First-principles data

C on Ga's site with added H near the interface of Al2O3 on GaN(0001) (1.3 Å deep in GaN, interface 1, Ga-face (0001) GaN/Al2O3) was studied in HISS (remark: one site in one model; the passivant doesn't stay bonded at the defect; its depth differs with its charge; not checked against measurements), where its reaction energy ΔE of passivation by atom exchange with H2 molecules, for a Fermi level in the middle of the GaN band gap (ΔE < 0 if exothermic) equals -1.07 eV.

a Ga vacancy with added 2 H near the interface of pseudomorphic Al0.25Ga0.75N on GaN(0001) (4.2 Å into the Al0.25Ga0.75N from interface 1, the Ga face, (0001), of GaN against Al0.25Ga0.75N) was studied in r2SCAN meta-GGA (remark: one site in one model; not checked against measurements), where its reaction energy ΔE of passivation by atom exchange with H2 molecules, for a Fermi level in the middle of the GaN band gap (ΔE < 0 if exothermic) equals -4.88 eV.

Within HISS, C_O-H complex near the a-HfO2/a-InGaZnO4 interface (at a depth of 3.1 Å in amorphous InGaZnO4 from interface 1) (remark: one site in one model; includes a wider rearrangement of the stack; an unsure charge correction; the passivant doesn't stay bonded at the defect; its depth differs with its charge; not checked against measurements) is found to have a reaction energy of passivation with H2 as the atomic reservoir, EF at midgap of amorphous InGaZnO4 (negative if exothermic) of -2.52 eV.

an O dangling bond (backed by one Si) with added H near the interface of SiO2 on 3C-SiC(001) (at a depth of 3.6 Å in amorphous SiO2 from interface 1) was studied in r2SCAN meta-GGA (remark: one site in one model; its depth differs with its charge; a lower structure may be missing; the same calculation in HSE06 missed its lab check), where its passivation reaction energy (negative if exothermic) exchanging atoms with H2 molecules (Fermi level at mid-gap of 3C-SiC) equals -3.13 eV.

a complex of one nitrogen vacancy and 2 hydrogen atoms near the interface of Si3N4 on Si(001) (at a depth of 0.3 Å in amorphous Si3N4 from interface 1) was studied in HSE06 hybrid DFT (remark: one site in one model; the defect moves or rebonds away from this site; not checked against measurements), where its E(products) − E(reactants) for passivation by atom exchange with molecular H2, with εF at silicon midgap equals -3.14 eV.

an O vacancy with added 2 H near the interface of orthorhombic Hf0.5Zr0.5O2(100) on amorphous Al2O3 (0.0 Å into the amorphous Al2O3 from interface 1) was studied in HISS (remark: one site in one model; a lower structure may be missing; the passivant doesn't stay bonded at the defect; a nearby site is lower; a lower state of another sort isn't counted; its depth differs with its charge; not checked against measurements), where its passivation reaction energy with H2 molecules as atom reservoir (exothermic if negative), Fermi level at midgap of orthorhombic Hf0.5Zr0.5O2 equals -0.98 eV.

an O dangling bond (backed by one Al) with added H near the interface of amorphous Al2O3 on monolayer WSe2 (at a depth of 1.0 Å in amorphous Al2O3 from interface 2) was studied in HISS (remark: one site in one model; a nearby site is lower; a lower state of another sort isn't counted; includes a wider rearrangement of the stack; the defect moves or rebonds away from this site; a lower structure may be missing; not checked against measurements), where its ΔE_rxn for passivation against H2 molecules at a mid-gap EF of monolayer WSe2 (negative exothermic) equals -1.77 eV.

Within HISS, O vacancy with 2 added H atoms near the amorphous ZrO2/amorphous Al2O3 interface (at a depth of 0.1 Å in amorphous Al2O3 from interface 1) (remark: one site in one model; includes a wider rearrangement of the stack; a lower structure may be missing; the passivant doesn't stay bonded at the defect; not checked against measurements) is found to have a reaction energy of passivation with H2 as the atomic reservoir, EF at midgap of amorphous ZrO2 (negative if exothermic) of -1.67 eV.